With MACE-MPA-0+D3(BJ) (machine-learned potential), we obtain for SiGe2N4 (space group P21/m) an energy of mixing from Ge3N4 and Si3N4 in the P63/m structure of 3.212 meV/atom.

Calculations on ordered Si2.5Ge0.5N4 (space group Pm) with HSE06 (remark: doubtful: it includes the strain energy of another functional's geometry) yield an energy of mixing from Ge3N4 and Si3N4 in the P63/m structure of 10.59 meV/atom.